Within PBEsol, LiMgPtSb (F-43m, no. 216) is found to have a bulk modulus of 94 GPa.